Calculated properties

r2SCAN run on amorphous In-Zn oxide (In:Zn = 1:1), Zn atom (bonded to 3 O; to 4 O without the defect; 1.68 Å from the defect) at an O vacancy (charge 0; the missing O was bonded to 2 In and 2 Zn; nearest metals In at 1.4 Å, Zn at 1.7 Å, In at 2.6 Å, Zn at 2.7 Å and Zn at 3.0 Å) (remark: not checked against measurements; a learned potential made the glass; it may ionize in a larger cell; with the core hole its sign may differ) finished: initial-state Zn 1s binding energy relative to the average for zinc in the defect-free film = 0.77 eV, initial-state chemical shift of the Zn 1s XPS binding energy from the same atom's defect-free value = 0.68 eV
r²SCAN+rVV10 with HSE06 band edges run on rhombohedral Sb2Te3 (No. 166), Sb-site Co (Co_Sb) (remark: an unsure finite-size correction; a charge may not be stable; such peaks were too low in GaN; this method missed its lab check on levels) finished: PL peak position for radiative electron capture by the -1 charge state = 0.17 eV
DD-PBE0 on HSE06 geometries run on ZnO, Cu–N defect pair (Cu_Zn–N_O), charge +3, spin 1/2, about Cs symmetry, nucleus: O with 4 Zn at 1.90 to 2.02 Å, 3.02 Å from the atom with the most spin, mean of 2 alike (remark: may be spin-contaminated) finished: ¹⁷O Fermi contact term = -0.93 MHz, ¹⁷O anisotropic hfi parameter (A∥ − a)/2 = -1.43 MHz, quadrupolar coupling constant χ of oxygen-17 = -1.66 MHz, atomic spin population (Voronoi partitioning) = 0.007 electrons
a mean-field microkinetic model on r²SCAN+rVV10//rev-vdW-DF2 (worse than guessing on published processes) run on thermal ALD of ZrAl3 on Al-terminated D023-ZrAl3(110) from ZrCl4, then Al(N(CH3)2)3, then H2, doses: 10 Pa for 2 s then 100 Pa for 10 s then 100 Pa for 10 s, with 5 s purges (remark: this model missed its lab check; saturation is unsure, as dense layers rebuild the surface; no growth of ZrAl3, with solid ZrC favoured; that may be false, as this functional puts deposition too far uphill) finished: net GPC (Al, 200 °C) = 0.00 atoms/nm², net GPC (Zr, 200 °C) = 0.030 atoms/nm²
r2SCAN run on amorphous oxide of Ga and Zn in the atomic ratio 2:1, O atom (bonded to 1 Ga and 2 Zn; 3.32 Å from the defect) at interstitial H (charge +1; as a hydroxyl; nearest metals Zn at 2.4 Å, Ga at 2.4 Å, Ga at 2.6 Å, Zn at 2.6 Å and Ga at 2.8 Å) (remark: such values missed their lab check; a learned potential made the glass; includes a lasting rearrangement of the glass) finished: electric quadrupole coupling constant C_Q of the O-17 nucleus = 4.78 MHz, electric field gradient asymmetry parameter = 0.14
HSE06-D3(BJ)//r²SCAN+rVV10 run on Ge(110), with one H on each top Ge atom, etch step (*Ge)(*GeH)2GeF + H2O(g) → (*GeH)2GeF(OH) + *GeH (H2O breaking the Ge-Ge back bond), 1.36 nm² cell (remark: not checked against measurements) finished: reactant adsorption energy (negative if bound) = -0.28 eV, product energy relative to the separated reactants = 0.42 eV
r2SCAN run on monoclinic HfO2, Ba–Zr defect pair (Ba_Hf–Zr_Hf), charge -2, atom: Ba with 7 O at 2.36 to 2.61 Å, part of the defect finished: ground-state partial charge on barium from Bader analysis = 1.56 e
PBE0-D3(BJ)/SMD//B3LYP-D4 run on oxidative attack of H2O2 on the Si–Sn bond of the SiH2(OH)–SnH3 cluster model of SiGeSn in water, with 3 extra water molecules treated explicitly, 1 mol L⁻¹ etchant, oxidation via a multistep mechanism (remark: this method missed its lab check; the change with temperature is unreliable) finished: log10(k_Eyring/s⁻¹) per bond at 80 °C with 1 mol/L etchant = 0.9
rev-vdW-DF2 run on BH3 coadsorbed with acac on Rh(211) (acac preadsorbed at 1.7 nm⁻²), 1.78 nm² cell, acac: acetylacetonate finished: q_ads (Bader) = -0.12 e, change in surface work function after adsorption = 0.00 eV, highest harmonic vibrational frequency of the adsorbate = 1860 cm^-1
r2SCAN run on Cr-segregated Mo(110)/3C-SiC(111) coincidence interface, Si-terminated, solute on the most compressed Mo site, one per 0.84 nm², 6:5 cell match, 19.5° rotation, SiC strain 2.3% and 0.2% (remark: not checked against measurements; an idealized interface, with no sites tried inside the SiC) finished: E_seg relative to a substitutional site in bulk Mo (negative if bound) = -0.06 eV
DD-PBE0 on HSE06 geometries run on c-In2O3, Zn–Zn defect pair (Zn_In–Zn_In), charge -1, spin 1/2, on the In site with 6 O at a mean 2.18 Å and the In site with 6 O at a mean 2.19 Å, about C1 symmetry, nucleus: Zn with 6 O at 2.07 to 2.25 Å, part of the defect, 2.07 Å from the atom with the most spin (remark: this charge is never the stable one; the isotropic part lacks core polarization) finished: isotropic hyperfine coupling constant of ⁶⁷Zn = -25.3 MHz, Zn-67 anisotropic HFCC A_dip (A∥ = A_iso + 2A_dip) = 1.76 MHz
r²SCAN+rVV10 run on α-cristobalite SiO2(101) with 4.9 single silanols per nm², band of the antisymmetric Hf-Cl stretch of Cl bonded to Hf (one mode per cell) at the reacting site after the step Mg-O-H* + HfCl4 → Mg-O-HfCl3* + HCl (earlier: MgCp2 binds at O-H and loses Cp as CpH, then H2O replaces the grafted group's Cp with OH, releasing CpH), 1.6 nm² cell (remark: the product may have lower forms; less sure, as it couples to atoms that were held) finished: assigned motion's contribution to the vibrational band = 79 %
HSE06 on r²SCAN geometries run on GaAs (No. 216), Ge_Ga at the As core of the 30° Shockley partial dislocation, Burgers vector 1/6⟨112⟩, line along ⟨110⟩, glide plane (111), core structure: glide set, with its core atoms paired along the line, one defect per 16.0 Å of line (remark: not checked against measurements; includes the potential of a charged line, which depends on the cell) finished: charge transition level ε(+1/-1) at the dislocation core, relative to the bulk VBM = 0.69 eV
r²SCAN+rVV10 run on β-ZrF4(100) with one extra ZrF4 unit, added Zr atom (originally bonded to 6 F) carrying 4 OCH3 (the surface has 4 F fewer), lateral cell area of 1.54 nm² finished: Zr Bader charge = 2.65 e, total Bader charge on the ligands = -2.29 e, outward displacement of the Zr atom = 0.05 Å, shortest Zr–surface bond length = 2.20 Å, number of bonds anchoring the zirconium atom to the surface that remain = 2
optB88-vdW//rev-vdW-DF2 run on elementary step CH3C(O)2CHC(CH3)O* + * → CH3C(O)2CHC(CH2)O* + H* on Ir(100) (remark: the same calculation in rev-vdW-DF2 missed its lab check) finished: Ea from the adsorbed reactant = 0.46 eV
PBEsol ΔSCF on r²SCAN+rVV10 geometries run on bare (111) slab of bixbyite-phase Y2O3, Cl atom (bonded to 3 Y of the surface) of reacted HCl (split into Cl (on Y) and H (on O)), areal coverage of 0.52 per square nanometer (remark: not checked against measurements; other products may be lower) finished: Cl 2p3/2 core-level shift (CLS) from the line of Cl bound to H in gas-phase HCl = -3.98 eV
r2SCAN run on Pd2Al3 (No. 164), cleavage fracture on (11-20) planes, Ni2Al3-type, both surfaces terminated by Pd and Al, cut at an interlayer spacing of 2.11 Å finished: cleavage stress σ at an opening of 0.15 Å (unrelaxed) = 11.2 GPa, cleavage stress σ at an opening of 0.3 Å (unrelaxed) = 17.4 GPa, cleavage stress σ at an opening of 0.45 Å (unrelaxed) = 20.1 GPa, cleavage stress σ at an opening of 0.6 Å (unrelaxed) = 20.6 GPa, cleavage stress σ at an opening of 0.8 Å (unrelaxed) = 19.3 GPa, cleavage stress σ at an opening of 1.05 Å (unrelaxed) = 16.3 GPa
ωB97M-V//r²SCAN+rVV10 run on non-crystalline Ta2O5 with 4.7 surface OH per nm², reaction O-H* + O-AlEt2* → (O)2AlEt* + C2H6 (later ligand exchange; following O-H* + AlEt3 → O-AlEt2* + C2H6; the grafted Al is bonded to one O and one OH of the surface), 1.27 nm² slab cell (remark: not checked against measurements; one patch of a glass that a learned potential made) finished: reaction energy ΔEr to the isolated products = -0.27 eV, ΔEr at the best site identified, products at infinite separation = -0.74 eV, ΔE_rxn (adsorbed products, before desorption) = -0.61 eV, desorption energy of the gaseous product = 0.34 eV
HSE06 on r²SCAN geometries run on amorphous indium gallium zinc oxide with an atomic ratio of In:Ga:Zn = 2:1:3, O atom (bonded to 1 In, 1 Ga and 1 Zn; 3.98 Å from the defect) at two interstitial H from a split H2 (charge 0; as one H on metal and a hydroxyl; the metals nearest to either H are Zn at 1.7 Å, Zn at 1.8 Å, Zn at 2.2 Å, In at 2.6 Å and In at 2.8 Å) (remark: such values missed their lab check; a learned potential made the glass; the sign means little, as η is near 1) finished: electric quadrupole coupling constant C_Q of the O-17 nucleus = -4.45 MHz
r²SCAN ΔSCF run on romarchite (SnO), F–vacancy defect pair (F_O–V_O), charge +1, atom: Sn with 2 O at 2.16 to 2.24 Å and 1 F at 2.43 Å, 2.2 Å from the defect (remark: such values missed their lab check, which had only other elements) finished: ΔBE(Sn 3d) vs. defect-free bulk = -0.18 eV, initial-state Sn 3d binding-energy shift with respect to the pristine crystal = 0.33 eV, core-hole screening component of the tin 3d XPS chemical shift vs. the defect-free crystal = -0.51 eV
r2SCAN run on amorphous oxide of In and Zn in the atomic ratio 5:1, O atom (bonded to 3 In and 1 Zn; 3.83 Å from the defect) at interstitial H (charge +1; as a hydroxyl; nearest metals In at 2.6 Å, In at 2.8 Å, In at 2.9 Å, In at 2.9 Å and In at 3.1 Å) (remark: such values missed their lab check; a learned potential made the glass) finished: electric quadrupole coupling constant C_Q of the O-17 nucleus = -1.95 MHz, electric field gradient asymmetry parameter = 0.69
r2SCAN run on substitutional F on the O site in amorphous In-Zn-O (In:Zn = 1:2), charge +1, as a fluoride ion, with F bonded to In at 2.14 Å, Zn at 2.20 Å, In at 2.30 Å (remark: a learned potential made the glass) finished: largest harmonic vibrational wavenumber with only the defect atoms free to move = 394 cm^-1, net charge on that F (Bader partitioning) = -0.81 e
HSE06 run on β-Si3N4 (P63/m), Hf on Si's site next to P on Si's site, in its lowest form at each charge (remark: not checked against measurements) finished: hydrostatic strain-induced shift in formation energy for charge state q = +1 at ΔV/V = -1.5%, with EF at the valence band maximum = 212 meV, hydrostatic strain-induced shift in formation energy for charge state q = +1 at ΔV/V = +1.5%, with EF at the valence band maximum = -210 meV, change in defect formation energy at -2% biaxial strain in the (001) plane for charge state +1, with the Fermi level at the VBM = 358 meV, change in defect formation energy at +2% biaxial strain in the (001) plane for charge state +1, with the Fermi level at the VBM = -420 meV, E_form(ε = -1%) − E_form(ε = 0), uniaxial σ ∥ [100], q = +1, EF = EV, lowest-energy orientation = 6 meV, E_form(ε = +1%) − E_form(ε = 0), uniaxial σ ∥ [100], q = +1, EF = EV, lowest-energy orientation = -151 meV
DD-PBE0 on HSE06 geometries run on wurtzite GaN (P63mc), B on Ga's site next to Sc on Ga's site, charge +1, spin 1/2, about Cs symmetry, nucleus: Sc with 4 N at 2.05 to 2.16 Å, part of the defect, 3.17 Å from the atom with the most spin (remark: transition-metal guests' couplings missed their lab check) finished: isotropic component of the ⁴⁵Sc hyperfine interaction = -0.82 MHz, b(⁴⁵Sc) (where A∥ = a + 2b) = 0.38 MHz
binary-encounter-Bethe (BEB) theory on G0W0 levels//ωB97X-D3(BJ) run on gaseous BOF2, name: difluorooxoboron (remark: this method missed its lab check) finished: maximum total ionisation cross section by electron impact = 5.03 Å²
optB88-vdW//rev-vdW-DF2 run on reaction SiCH3* → CH3* + Si* on Si-terminated IrSi(011) (axes b < a < c) precovered with 12.7 Si per nm², simulation cell of 1.57 nm² in the surface plane (remark: the same calculation in rev-vdW-DF2 missed its lab check on clean surfaces' barriers) finished: TS energy shift, covered minus clean surface, gas-referenced = 0.95 eV
HSE06 run on a Si dangling bond (backed by two Si and one O) near the interface of Al2O3 on Si(001), 0.6 Å into the Si from interface 2, the lower (001) face of Si against Al2O3, total charge 0, reaction: Si-H + HF → Si-F + H2 (remark: one path at one site in one model; not checked against measurements) finished: initial-state energy relative to the isolated neutral passivated site and gas-phase HF = 0.19 eV, final-state energy relative to the isolated neutral passivated site and gas-phase HF = -0.86 eV, E(separated products) − E(separated reactants) = -1.15 eV
HSE06 run on 4H-SiC, complex of Si-site Sc and Si-site vanadium, most favourable atomic arrangement for each defect charge (remark: not checked against measurements) finished: hydrostatic strain-induced shift in formation energy for charge state q = -1 at ΔV/V = -1.5%, with EF at the valence band maximum = 297 meV, hydrostatic strain-induced shift in formation energy for charge state q = -1 at ΔV/V = +1.5%, with EF at the valence band maximum = -291 meV, change in defect formation energy at -2% biaxial strain in the (001) plane for charge state -1, with the Fermi level at the VBM = 695 meV, change in defect formation energy at +2% biaxial strain in the (001) plane for charge state -1, with the Fermi level at the VBM = -915 meV, E_form(ε = -1%) − E_form(ε = 0), uniaxial σ ∥ [100], q = -1, EF = EV, lowest-energy orientation = 57 meV, E_form(ε = +1%) − E_form(ε = 0), uniaxial σ ∥ [100], q = -1, EF = EV, lowest-energy orientation = -223 meV
r²SCAN molecular dynamics run on clean Si(100)-p(2×2) (buckled dimers) + 13.5 F/nm², one impact of a neutral 25 eV Ne atom, incident at 90° to the surface plane, undeflected path 0.72 Å from F and 1.81 Å from Si, respectively 1.0 Å above and 0.2 Å below the highest host atom, depth positive below that atom, target temperature 0 K (remark: one trajectory, not a mean) finished: kinetic energy of the projectile at t = 27.4 fs = 10.20 eV, kinetic energy of the projectile at t = 34.4 fs = 7.05 eV, kinetic energy of the projectile at t = 51.6 fs = 5.93 eV, kinetic energy of the projectile at t = 80.6 fs = 2.31 eV, kinetic energy of the projectile at t = 121.5 fs = 2.46 eV, kinetic energy of the projectile at t = 148.1 fs = 2.53 eV
HSE06 ΔSCF on r²SCAN+rVV10 geometries run on rutile SnO2(110) fluorinated to 4.7 bridging and 4.7 terminal F atoms nm⁻², Cl atom (in Cl2MoO2; bonded to Mo; one of 2 alike) of reacted MoO2Cl2 (turned into Cl2FMoO2 (with F from the slab, on F and Sn)), areal coverage of 0.78 per square nanometer (remark: not checked against measurements; other products may be lower) finished: Cl 2p3/2 core-level shift (CLS) from the line of Cl bound to Mo in gas-phase MoO2Cl2 = -1.87 eV
RPBE on r²SCAN+rVV10 geometries run on isolated Nb atom on defective free-standing ML 1H-MoTe2 (one V_Te, upper Te sublayer) (remark: the same calculation in r2SCAN+rVV10 missed its lab check) finished: −ΔE_ads at the most stable site, relative to the free atom = 5.44 eV, energy at the most stable site relative to an adatom on the pristine sheet = -3.74 eV
LDA run on bilayer GaTe (GaSe-type, parallel) under interlayer sliding AbbA BccB → AbbA CaaC, stacking written from the bottom layer up, anion sites capitalized (remark: not checked against measurements; the LDA lacks long-range dispersion) finished: interlayer binding energy = 9.96 meV Å⁻²